Calculated properties

Fe<sub>7</sub>Pt (Cmmm, #65) | WC | net moment: 2.1 μB per atom
ZrV<sub>3</sub>Se<sub>8</sub> (R-3m, #166) | rev-vdW-DF2 | net moment: 0.2 μB per atom
MnRuRhGa (R3m, #160), under 6 GPa pressure | DFT-PBEsol | net moment: 0.0 μB per atom
CrNbF6 (P4/mmm), spins ferromagnetic | optB88-vdW (remark: doubtful: the cell isn't fully relaxed) | net moment: 0.2 μB per atom